Simulation summary

formula & system & method & remark & initial-state O 1s binding energy relative to the average for oxygen in the defect-free film [eV] & change in the atom's initial-state O 1s binding energy on introducing the defect [eV] \\
\hline
amorphous InGaZnO4 (cooled at 3 K/ps) & O atom (bonded to 2 In and 1 Ga; 2.49 Å from the defect) at an O vacancy holding two H (charge +2; as one H on metal and a hydroxyl; the missing O was bonded to 3 In and 1 Zn; nearest metals In at 2.1 Å, In at 2.1 Å, In at 2.6 Å, Zn at 2.7 Å and Ga at 3.2 Å) & DFT (r2SCAN) & not checked against measurements; a learned potential made the glass; without the cell's charged background, about 0.2 eV higher per unit of positive charge; with the core hole its sign may differ & -0.07 & 0.54 \\
amorphous Ga2O3 & O atom (bonded to 3 Ga; 3.83 Å from the defect) at an O vacancy holding one H (charge +1; as H on metal; the missing O was bonded to 3 Ga; nearest metals Ga at 1.7 Å, Ga at 2.0 Å, Ga at 2.0 Å, Ga at 2.9 Å and Ga at 3.1 Å) & DFT (r2SCAN) & not checked against measurements; a learned potential made the glass; without the cell's charged background, about 0.2 eV higher per unit of positive charge; with the core hole its sign may differ & -0.45 & -0.01 \\
amorphous In-Ga-Zn-O (In:Ga:Zn = 1:3:6) & O atom (bonded to 2 In and 2 Zn; 2.95 Å from the defect) at interstitial H (charge -1; as H on metal; nearest metals Zn at 1.7 Å, Zn at 1.7 Å, Ga at 2.6 Å, Zn at 2.7 Å and Ga at 3.0 Å) & DFT (r2SCAN) & not checked against measurements; a learned potential made the glass; usually not the lowest form at this charge; without the cell's charged background, about 0.2 eV higher per unit of positive charge; with the core hole its sign may differ & -0.15 & 0.09 \\
amorphous In2O3 & O atom (bonded to 3 In; 3.73 Å from the defect) at an O vacancy (charge 0; the missing O was bonded to 3 In; nearest metals In at 1.7 Å, In at 2.1 Å, In at 2.3 Å, In at 3.3 Å and In at 4.0 Å) & DFT (r2SCAN) & not checked against measurements; a learned potential made the glass; the structure isn't a minimum in HSE06; it may ionize in a larger cell; with the core hole its sign may differ & -0.48 & -0.08 \\